First-principles data

HgPbSe (P3m1) | optPBE-vdW (remark: doubtful: it relaxed to a cell whose proportions differ from the given one's by over 8%) | lowest ω_opt(Γ) (< 0 if imaginary): 40.38 cm-1
TiAgAu (I4mm) | BEEF-vdW | net spin moment: 0.19 Bohr magnetons per atom
BaAgI3 (C2/m) | PET-OMat-S (machine-learned potential) | bulk modulus B_0: 17 GPa
In₂GaAl₂P₅ (R3m), pressurized to 1 GPa | DFT-r2SCAN | unit cell dimension a: 3.971 angstrom | c: 48.83 angstrom | theoretical density: 3.797 g/cm^3 | mean NN distance: 2.401 angstrom | ⟨d_NN⟩ (P site, 4-fold coordination): 2.437 angstrom
Sc₂RuPt (P4/mmm), +3% (100) biaxial strain | DFT-HSE06 | E_strain: 29.72 meV/atom | mean in-plane normal stress in the tension-positive convention: 9.065 GPa
LaTi2Ir3 (P4/mmm) | DFT-r2SCAN | mean atomic volume: 17.2 Å³ per atom
tantalum pentoxide (Pmmn) | DSH | computed bandgap energy: 4.73 eV; vs experimental value: Ta2O5 (phase not stated): band gap = 4.0 eV
CuAl₄InO₈ (R3m) | HSEsol | bulk modulus B_0: 199 GPa